Simulation summary

| formula | symmetry | case | method | remark | result |
|---|---|---|---|---|---|
| bare buckled-dimer Si(100)-p(2×2) + H (6.8 nm⁻²) | - | recoil ejection of SiH from the surface, kick along the outward normal to the group SiH as a whole, which has 3 Si-Si bonds to the surface and whose Si lies 1.40 Å below the highest atom, 1.18 nm² cell at 0 K | r2SCAN+rVV10 on r2SCAN geometries | the same calculation in r2SCAN missed its lab check on differences between elements' cohesive energies | neutral SiH removal energy at frozen geometry 7.25 eV |
| amorphous InGaZnO4 | - | reaction In-O + H2S → In-SH + H-O of one molecule with one In-O bond, mean over 2 typical bonds | r2SCAN on r2SCAN+rVV10 geometries | barely checked against measurements; a learned potential made the glass; probably about 0.2 eV too low, to judge by coupled cluster on molecules; the search is unsure in glasses with a metal; many such bonds gave no path; the molecule may have easier ways to react; at some sites the attacked bond doesn't fully break | transition state energy ETS (referenced to the free gas and pristine glass) 3.69 eV |
| aqueous conversion of [Co(C6H5N3)(OH)(H2O)4]²⁺ (octahedral, singlet, ligand bound by 1 ring N, protonated at ring N) to [Co(C6H4N3)(H2O)5]²⁺ (octahedral, quintet, ligand bound by 1 ring N) | - | balanced by liquid water; ligand, in any protonation state: benzotriazole | PBE0-D3(BJ)/SMD//B3LYP-D4 with no outer waters | not checked against measurements | standard Gibbs energy difference (products − reactants) at 25 °C -37.9 kJ/mol |
| rutile tin dioxide | - | Sb dopant on a Sn site adjacent to a Zn dopant on a Sn site (SbSn–ZnSn), charge 0, spin 1/2, about Cs symmetry, nucleus: Zn with 6 O at 2.05 to 2.27 Å, part of the defect, 2.27 Å from the atom with the most spin | HSE06 | - | ⁶⁷Zn quadrupolar coupling constant CQ 16.3 MHz; quadrupole asymmetry parameter 0.23; N↑ − N↓ in the atom's Voronoi cell -0.003 electrons; PAW-sphere s spin population of the atom -0.001 electrons; l = 1 component of the spin population in the atom's PAW sphere -0.002 electrons; d-orbital spin population in the atom's PAW sphere 0.001 electrons |
| HCHO* → CH₂* + O* on Ru(0001) at a MeCp precoverage of 1.9 nm⁻² | - | 1.59 nm² cell | harmonic transition-state theory on r2SCAN+rVV10//rev-vdW-DF2 | the same calculation in rev-vdW-DF2 missed its lab check on clean surfaces' barriers | base-10 logarithm of the forward reaction rate constant in s⁻¹ at 200 °C 2.6; base-10 logarithm of the forward reaction rate constant in s⁻¹ at 300 °C 4.4; base-10 logarithm of the forward reaction rate constant in s⁻¹ at 400 °C 5.7; log10(k_rev/s⁻¹) at 300 °C, per site at unit coverages -4.8 |
| metathesis reaction TiH₃Cl + SiH₄ → TiH₄ + SiH₃Cl in the gas phase | - | - | ωB97M-V//ωB97X-D3(BJ) | not checked against measurements | ΔrH(298 K) 122.8 kJ/mol; reaction free energy ΔG at 100 °C and 1 bar 123.3 kJ/mol; reaction free energy ΔG at 200 °C and 1 bar 123.4 kJ/mol; reaction free energy ΔG at 300 °C and 1 bar 123.4 kJ/mol; reaction free energy ΔG at 400 °C and 1 bar 123.5 kJ/mol |
| InAlP2 | P-4m2 | Sr on In's site | DD-RSH-CAM | - | nearest-neighbour Sr–P distance, charge state +2 2.88 Å; Sr displacement from the ideal lattice site, charge state +2 0.82 Å; nearest-neighbour Sr–P distance, charge state 0 2.80 Å; Sr displacement from the ideal lattice site, charge state 0 0.36 Å; nearest-neighbour Sr–P distance, charge state -1 2.79 Å; Sr displacement from the ideal lattice site, charge state -1 0.02 Å |
| amorphous Ni5Al3 | - | melt-quenched, begun with parallel moments | PBEsol | a learned potential made the glass | average absolute local moment 0.00 μ_B; maximum atomic magnetic moment magnitude 0.00 μ_B |
| gaseous MgH(NEtMe) | - | name: (ethylmethylamido)hydridomagnesium | G0W0@ωB97X-D3(BJ)//ωB97X-D3(BJ) | not checked against measurements | binding energy of occupied level 2, counted from the highest, with levels of like energy grouped 10.1 eV; binding energy of occupied level 3, counted from the highest, with levels of like energy grouped 11.2 eV; binding energy of occupied level 4, counted from the highest, with levels of like energy grouped 12.3 eV; binding energy of occupied level 5, counted from the highest, with levels of like energy grouped 12.8 eV; binding energy of occupied level 6, counted from the highest, with levels of like energy grouped 13.6 eV; binding energy of occupied level 7, counted from the highest, with levels of like energy grouped 14.3 eV |
| the aqueous cleavage of the Si-N bond of Si(CH3)(NH2)2-NHSiH3 (a cluster model of SiCN) by HF2⁻ with NH4⁺ | - | 3 further explicit waters, etchant at 1 mol/L, its parts already together, associative path | ωB97M-V/SMD//B3LYP-D4 | this method missed its lab check; the change with temperature is unreliable; probably overstates the barrier, as another protonated group would leave first; another path, with a much lower barrier, may be taken instead; ωB97M-V's Si-N barriers are far below those from measured etch rates | Gibbs free energy barrier at 80 °C (largest rise from the reactants or any preceding minimum) 40.3 kJ/mol; log10 of the pseudo-first-order Eyring rate constant per bond in s⁻¹ at 80 °C and 1 mol/L preassociated etchant 6.9 |
| Mo3Si | Pm-3n | Zr migration by the vacancy mechanism, on Mo's site, paired with a vacancy of Mo | r2SCAN | not checked against measurements | binding energy of the solute–vacancy pair (positive values mean binding) 0.64 eV |
| O₂ adsorbate on OCH₃-modified α-cristobalite SiO₂(101) (OCH₃: 4.9 nm⁻²) | - | coverage 0.61 per nm², reacted: O2H (with H from the surface, on C) | RPBE-D3//r2SCAN+rVV10 | not checked against measurements; other products may be lower | reactive adsorption energy E_ads vs. gas-phase adsorbate (more negative = stronger binding) -1.00 eV |
| GaAs | F-43m | Si on Ga's site at the Ga core of the Lomer edge dislocation, Burgers vector 1/2⟨110⟩, line along ⟨110⟩, glide plane (001), core structure: 5/7 ring, one defect per 16.0 Å of line | r2SCAN | this method missed its lab check in Si; the clean dislocation would itself be charged; includes the potential of a charged line, which depends on the cell; the crystal between the cell's cores is strongly sheared | segregation energy to the dislocation for charge state +1, sign chosen so that positive means attraction 1.01 eV |
| hydroxyl-covered monoclinic HfO₂(1̄11) with OH densities of 2.3 nm⁻² (terminal) and 2.3 nm⁻² (bridging) | - | C atom (in C4H10Ga; bonded to 3 H and C; 2.0 Å above the adsorbate-free surface's top heavy atom) of the adsorbed product of the step O-H* + GaEt3 → O-GaEt2* + C2H6, coverage 0.76 per nm² | r2SCAN ΔSCF on r2SCAN+rVV10 geometries | not checked against measurements; the product may have lower forms | carbon 1s core-electron binding energy shift (ΔCEBE) relative to the C site bonded to 3 H and one C in gaseous Ga(C2H5)3 -0.78 eV; initial-state part of the C 1s shift (relative to C bonded to 3 H and C in gaseous GaEt3) 0.20 eV; final-state (screening) part of the C 1s shift relative to C bonded to 3 H and C in gaseous GaEt3 -0.98 eV |
| In-Zn-O in the amorphous phase (In:Zn at. ratio 2:1) | - | In atom (with a share of the trapped electrons; neighbours O at 2.10, 2.15 and 2.28 Å; H at 1.95 Å; nearest metal In at 2.89 Å; 1.83 Å from the defect) at an O vacancy with one H 3.3 Å away (charge -1; as H on metal; the missing O was bonded to 3 In and 1 Zn; the metals nearest to the vacant site are In at 1.8 Å, In at 1.9 Å, In at 2.0 Å, In at 3.4 Å and In at 3.5 Å) | r2SCAN | not checked against measurements; a learned potential made the glass; metals trap two of the electrons, and in HSE06 such forms are almost never as stable as charge +1; without the cell's charged background, about 0.2 eV higher per unit of positive charge; with the core hole its sign may differ | initial-state In 1s core-level shift (CLS) from the mean In binding energy in the defect-free film 0.67 eV; In 1s BE shift (initial state only, same atom, defective minus pristine) 0.69 eV |
| Ga-Zn-O in the amorphous phase (Ga:Zn at. ratio 1:2) | - | O atom (bonded to 1 Ga and 3 Zn; 3.18 Å from the defect) at an O vacancy (charge 0; the missing O was bonded to 1 Ga and 2 Zn; nearest metals Ga at 1.5 Å, Zn at 1.5 Å, Zn at 2.1 Å, Ga at 3.2 Å and Zn at 3.4 Å) | r2SCAN | such values missed their lab check; a learned potential made the glass | ¹⁷O quadrupolar coupling constant C_Q -3.61 MHz; η (EFG) 0.50 |
| In-Zn-O in the amorphous phase (In:Zn at. ratio 5:1) | - | O atom (bonded to 4 In at 2.11 to 2.46 Å), defect-free, quenched sample 3 | LAK on r2SCAN geometries | such values missed their lab check; a learned potential made the glass | ¹⁷O quadrupolar coupling constant C_Q 3.22 MHz |
| alpha-aluminum oxide | - | Ni in an interstitial position (Niᵢ), net spin 2 μB at charge +2 and 1 μB at charge +1 | DD-r2SCAN | such values missed their lab check | relaxation energy in charge state +2, from the equilibrium geometry of charge state +1 1.59 eV; SHR in charge state +2, from the geometry of charge state +1 20; energy of the effective phonon mode at charge +2, 1D configuration coordinate for the +2/+1 transition 75 meV; relaxation energy in charge state +1, from the equilibrium geometry of charge state +2 1.60 eV; SHR in charge state +1, from the geometry of charge state +2 20; energy of the effective phonon mode at charge +1, 1D configuration coordinate for the +2/+1 transition 74 meV |
| amorphous In-Ga-Zn-O (In:Ga:Zn = 10:1:1) | - | O atom (bonded to 4 In at 2.13 to 2.35 Å), defect-free, quenched sample 5 | r2SCAN with semicore states | such values missed their lab check; a learned potential made the glass; the sign means little, as η is near 1 | ¹⁷O quadrupolar coupling constant C_Q -3.09 MHz |
| the gas-phase protolysis Sc(CH3O)Cl2 + CH3OH → Sc(CH3O)2Cl + HCl | - | - | ωB97X-D3(BJ) | - | Sc-O bond length in the first product (bond formed by the reaction) 1.85 Å; Sc–O Mayer bond order in the first product (new bond) 0.94; Sc Hirshfeld charge (first product) 0.79 e; H-Cl bond length in the second product (bond formed by the reaction) 1.28 Å; Mayer bond index for the H-Cl bond formed in the second product 0.99 |
| ceria (cerium dioxide) | Fm3̄m, no. 225 | Ar in an interstitial position (Arᵢ), with the pure elements as reservoirs | rev-vdW-DF2 with HSE06 band edges | a lower state may be missing; not checked against measurements | defect formation energy at mid-gap 5.03 eV; equilibrium charge state for a mid-gap Fermi level 0.00 e |
| amorphous In-Ga-Zn-O (In:Ga:Zn = 1:2:1) | - | hydroxyl's H at interstitial H (charge +1) | r2SCAN | such values missed their lab check, which had only other elements; a learned potential made the glass; some sites include a lasting rearrangement of the glass | ²H nuclear quadrupole coupling constant C_Q (mean absolute value, 32 sites) 0.244 MHz; min. absolute ²H QCC (C_Q, 32 sites) 0.159 MHz; maximum magnitude of the ²H quadrupolar coupling constant C_Q over 32 sites 0.310 MHz; 1σ scatter of absolute ²H C_Q values over 32 sites 0.042 MHz; magnitude of the ²H quadrupole coupling constant C_Q (e²qQ/h), mean of 8 sites whose O bonds to 2 Ga 0.245 MHz; absolute ²H quadrupole coupling constant C_Q, averaged over the 5 sites where the attached O is coordinated by 1 Ga and 1 Zn 0.241 MHz |
| monoclinic ZrO2 | P21/c | Pd on Zr's site, net spin 1 μB at charge +1 and 0 μB at charge 0 | HISS | the same atoms are lower as another defect; such values missed their lab check | relaxation energy in charge state +1, from the equilibrium geometry of charge state 0 1.20 eV; SHR in charge state +1, from the geometry of charge state 0 33; energy of the effective phonon mode at charge +1, 1D configuration coordinate for the +1/0 transition 31 meV; relaxation energy in charge state 0, from the equilibrium geometry of charge state +1 1.15 eV; SHR in charge state 0, from the geometry of charge state +1 30; energy of the effective phonon mode at charge 0, 1D configuration coordinate for the +1/0 transition 33 meV |
| Dy₂O₃ (dysprosia) | Ia3̄, no. 206 | Bi dopant on a Dy site (BiDy), on the 8a site with 6 O neighbours at a mean 2.28 Å | r2SCAN | - | nearest-neighbour Bi–O distance, charge state +2 2.14 Å; Bi displacement from the ideal lattice site, charge state +2 0.01 Å |
| gaseous RuH2(PF3)3 | - | name: dihydridotris(trifluorophosphine)ruthenium | G0W0@ωB97X-D3(BJ)//ωB97X-D3(BJ) | not checked against measurements | binding energy of occupied level 1, counted from the highest, with levels of like energy grouped 9.8 eV; binding energy of occupied level 2, counted from the highest, with levels of like energy grouped 10.4 eV; binding energy of occupied level 3, counted from the highest, with levels of like energy grouped 11.0 eV; binding energy of occupied level 4, counted from the highest, with levels of like energy grouped 12.6 eV; binding energy of occupied level 5, counted from the highest, with levels of like energy grouped 12.6 eV; binding energy of occupied level 6, counted from the highest, with levels of like energy grouped 13.9 eV |
| wurtzite AlN | P63mc | Y on Al's site next to Y on Al's site, charge -1, spin 1/2, about Cs symmetry, nucleus: Al with 4 N at 1.82 to 1.91 Å, 3.13 Å from the atom with the most spin, mean of 2 alike | r2SCAN on HSE06 geometries | the isotropic part lacks core polarization | ²⁷Al Fermi contact coupling A_iso 23.1 MHz; ²⁷Al anisotropic hyperfine constant b (A∥ = a + 2b) 0.92 MHz |
| polar orthorhombic (Pca21) HfO2 with Al on 6.25% of the cation sites and H on 3.12% of the anion sites | - | stress-free, one quasi-random Hf30Al2O62H2 cell, uniform polarization reversal through the tetragonal structure | r2SCAN+rVV10 | the tetragonal structure is distorted | V/N_cation at the transition state 33.01 Å3; calculated Eg (at the transition state) 4.82 eV |
| V₂N (divanadium nitride) | P3̄1m, no. 162 | Cd dopant on a vanadium site (Cd_V), rich limits set by the pure elements or spontaneous vacancies, ignoring other compounds | optB86b-vdW on r2SCAN geometries | not checked against measurements | dissolution energy of Cd from bulk Cd (V-rich) 4.31 eV; dissolution energy of Cd from bulk Cd (N-rich) 2.66 eV |
| In₂O₃ in the amorphous state | - | O atom (bonded to 4 In; 3.42 Å from the defect) at an O vacancy with one H 3.8 Å away (charge -1; as H on metal; the missing O was bonded to 3 In; the metals nearest to the vacant site are In at 1.8 Å, In at 1.9 Å, In at 2.2 Å, In at 3.5 Å and In at 3.5 Å) | r2SCAN | not checked against measurements; a learned potential made the glass; it may ionize in a larger cell; metals trap two of the electrons, and in HSE06 such forms are almost never as stable as charge +1; without the cell's charged background, about 0.2 eV higher per unit of positive charge; with the core hole its sign may differ | initial-state O 1s core-level shift (CLS) from the mean O binding energy in the defect-free film 0.14 eV; O 1s BE shift (initial state only, same atom, defective minus pristine) -0.13 eV |
| amorphous In-Ga-Zn-O (In:Ga:Zn = 2:1:3) | - | In atom (bonded to 6 O; 3.71 Å from the defect) at an O vacancy (charge +2; the missing O was bonded to 1 In, 1 Ga and 2 Zn; nearest metals Zn at 2.2 Å, Ga at 2.3 Å, Zn at 2.4 Å, In at 2.6 Å and Zn at 3.4 Å) | r2SCAN | not checked against measurements; a learned potential made the glass; without the cell's charged background, about 0.2 eV higher per unit of positive charge; with the core hole its sign may differ | initial-state In 1s core-level shift (CLS) from the mean In binding energy in the defect-free film -0.06 eV; In 1s BE shift (initial state only, same atom, defective minus pristine) 0.04 eV |
| C (carbon) | Fd3̄m, no. 227 | S substitutional (SC), charge -1, spin 1/2, about C2v symmetry, nucleus: C with 3 C at 1.44 to 1.54 Å and 1 S at 1.71 Å, 1.71 Å from the atom with the most spin, mean of 2 alike | HSE06 | probably depends on the cell's size | carbon-13 contact hyperfine coupling 6.71 MHz; ¹³C anisotropic hyperfine parameter b (A∥ = a + 2b) 1.55 MHz; N↑ − N↓ in the atom's Voronoi cell 0.021 electrons; PAW-sphere s spin population of the atom 0.001 electrons; l = 1 component of the spin population in the atom's PAW sphere 0.006 electrons |
| interstitial nitrogen just below the molybdenum (100) surface | - | the most weakly bound atom of an adsorbed layer of 5.0 N atoms/nm² (4 per cell), with the others left on the surface, most stable site 2.15 to 4.3 Å deep | rev-vdW-DF2 | - | largest shift in a host atom's position caused by all nitrogen atoms in the cell 0.63 Å; substrate distortion energy E_dist per cell from all nitrogen atoms combined 2.10 eV |